r2SCAN gives Ir2PdZn9 (P4/mmm) a C$_{11}$ of 192 GPa, a C$_{12}$ of 134 GPa, a C$_{13}$ of 132 GPa, a C$_{33}$ of 194 GPa, a C$_{44}$ of 75.7 GPa and a C$_{66}$ of 79.2 GPa.
r2SCAN gives Nb$_4$Ge$_2$CN (P$\bar{3}$m1, #164) a C$_{11}$ of 286 GPa, a C$_{12}$ of 157 GPa, a C$_{13}$ of 169 GPa, a C$_{33}$ of 307 GPa, a C$_{44}$ of 168 GPa and a C$_{14}$ of 0.2 GPa.
r2SCAN gives Sc$_3$Pd$_2$In$_4$ (P$\bar{6}$, #174) a C$_{11}$ of 164 GPa, a C$_{12}$ of 61.3 GPa, a C$_{13}$ of 68.4 GPa, a C$_{33}$ of 115 GPa and a C$_{44}$ of 66.4 GPa.
r²SCAN+rVV10 gives Se$_2$S (P2$_1$, #4) a C$_{11}$ of 19.6 GPa, a C$_{12}$ of 5.7 GPa, a C$_{13}$ of 10.5 GPa, a C$_{22}$ of 21.0 GPa, a C$_{23}$ of 11.2 GPa and a C$_{33}$ of 93.5 GPa.
r²SCAN+rVV10 gives Sr$_2$CuAs$_2$ (C2/m, #12) a C$_{46}$ of -0.7 GPa.
r²SCAN+rVV10 predicts that BiSbAs$_2$ (Pm, #6) has a C$_{11}$ of 56.5 GPa, a C$_{12}$ of 46.9 GPa, a C$_{13}$ of 16.7 GPa, a C$_{22}$ of 112 GPa, a C$_{23}$ of 16.1 GPa and a C$_{33}$ of 119 GPa.
r²SCAN+rVV10 predicts that YMgSb (I4/mmm) has a C$_{11}$ of 111 GPa, a C$_{12}$ of 59.0 GPa, a C$_{13}$ of 31.2 GPa, a C$_{33}$ of 140 GPa, a C$_{44}$ of 30.9 GPa and a C$_{66}$ of 70.2 GPa.
r2SCAN predicts that BaRuZn2Ga (P4/mmm) has a C$_{11}$ of 172 GPa, a C$_{12}$ of 23.3 GPa, a C$_{13}$ of 16.8 GPa, a C$_{33}$ of 209 GPa, a C$_{44}$ of 14.4 GPa and a C$_{66}$ of 18.0 GPa.
r2SCAN gives MnNi$_2$Ga$_3$ (P4/mmm, #123) a C$_{11}$ of 181 GPa, a C$_{12}$ of 114 GPa, a C$_{13}$ of 121 GPa, a C$_{33}$ of 165 GPa, a C$_{44}$ of 90.9 GPa and a C$_{66}$ of 87.0 GPa.
r²SCAN+rVV10 gives Mn$_2$HfTe$_4$ (C2/m, #12) a C$_{44}$ of 18.9 GPa, a C$_{55}$ of 25.3 GPa, a C$_{66}$ of 30.7 GPa, a C$_{15}$ of 4.9 GPa, a C$_{25}$ of -0.3 GPa and a C$_{35}$ of 6.5 GPa.
r²SCAN+U predicts that Bi$_2$NiO$_6$ (Pnnm, #58) has a C$_{11}$ of 105 GPa, a C$_{12}$ of 68.9 GPa, a C$_{13}$ of 84.9 GPa, a C$_{22}$ of 249 GPa, a C$_{23}$ of 84.5 GPa and a C$_{33}$ of 217 GPa.
r²SCAN+rVV10 gives C$_{12}$H$_9$I$_2$N$_3$Pb (Cc, #9) a C$_{44}$ of 12.0 GPa, a C$_{55}$ of 3.7 GPa, a C$_{66}$ of 0.6 GPa, a C$_{15}$ of 0.2 GPa, a C$_{25}$ of 2.5 GPa and a C$_{35}$ of 0.3 GPa.
r2SCAN gives NaTbP$_2$S$_6$ (P$\bar{1}$, #2) a C$_{44}$ of 23.0 GPa, a C$_{55}$ of 14.9 GPa, a C$_{66}$ of 13.7 GPa, a C$_{14}$ of -3.3 GPa, a C$_{15}$ of 2.6 GPa and a C$_{16}$ of -2.2 GPa.
r²SCAN+U predicts that Mn$_2$Fe$_3$V(PO$_4$)$_6$ (R3, #146) has a C$_{15}$ of -0.4 GPa.
r²SCAN+rVV10 gives C$_2$H$_6$MnO$_6$P$_2$ (P$\bar{1}$, #2) a C$_{45}$ of 9.1 GPa, a C$_{46}$ of -2.9 GPa and a C$_{56}$ of -2.9 GPa.
r2SCAN gives La$_3$Pd$_4$In$_2$ (C2/m, #12) a C$_{44}$ of 32.2 GPa, a C$_{55}$ of 23.6 GPa, a C$_{66}$ of 20.9 GPa, a C$_{15}$ of -2.5 GPa, a C$_{25}$ of -0.8 GPa and a C$_{35}$ of 8.9 GPa.